Computed values

formula & space group & system & functional & result \\
\hline
Pb3CdSe4 & No. 38 & under 4 GPa & rev-vdW-DF2 & median optical transition energy E_med 2.500 eV \\
HgSnSeTe & R3m & - & r²SCAN+rVV10 & atomic volume 26.9 A^3/atom \\